First-principles data

## AlH2(CH3)(ads) → AlH2(ads) + CH3(ads) on mixed-terminated (Al/Ir) IrAl(110)
r2SCAN+rVV10//rev-vdW-DF2 results
remark: the same calculation in rev-vdW-DF2 missed its lab check; a bond is so stretched that an adsorbate may be little more than its pieces; the barrier may be far too high, as the path may not begin at the reactant's lowest pose
transition-state energy relative to the adsorbed reactant: 1.53 eV

## the reaction CH3I* → CH3* + I* on Si-terminated PtSi(011) (axes b < a < c)
rev-vdW-DF2 results
remark: this method missed its lab check
transition-state energy relative to the adsorbed reactant: 0.42 eV
saddle-point energy with respect to the gaseous reactant: -0.12 eV

## the reaction C2H5* → CH3* + CH2* on Al/Ni-terminated NiAl(110)
optB88-vdW//rev-vdW-DF2 results
remark: the same calculation in rev-vdW-DF2 missed its lab check
transition-state energy relative to the adsorbed reactant: 1.53 eV

## SiH3N(CH3)2_ads → SiH2N(CH3)2_ads + H_ads on silicon-terminated Mo3Si(110)
rev-vdW-DF2 results
remark: this method missed its lab check; the top lies below the separated reactants or products
transition-state energy relative to the adsorbed reactant: 0.13 eV
saddle-point energy with respect to the gaseous reactant: -2.13 eV

## the reaction Ru(Me-amd)2(CO)2* → Ru(CH3NC(CH3)NCH2)(Me-amd)(CO)2* + H* on Ru(0001), Me-amd: N,N'-dimethylacetamidinate
r2SCAN+rVV10//rev-vdW-DF2 results
remark: the same calculation in rev-vdW-DF2 missed its lab check
transition-state energy relative to the adsorbed reactant: 0.66 eV
saddle-point energy with respect to the gaseous reactant: -3.65 eV

## dissociation of adsorbed SiHBr into adsorbed SiBr and H on W(110)
optB88-vdW//rev-vdW-DF2 results
remark: the same calculation in rev-vdW-DF2 missed its lab check
transition-state energy relative to the adsorbed reactant: 0.03 eV

## CH2CHCH2_ads → CH2CHCH_ads + H_ads on silicon-terminated CoSi2(111)
RPBE//rev-vdW-DF2 results
remark: the barrier may be too low, as DFT didn't follow the whole path
transition-state energy relative to the adsorbed reactant: 0.72 eV

## dissociation of adsorbed CH3CH(CH)OH into adsorbed CH3C(CH)OH and H on Rh(111)
RPBE//rev-vdW-DF2 results
transition-state energy relative to the adsorbed reactant: 0.47 eV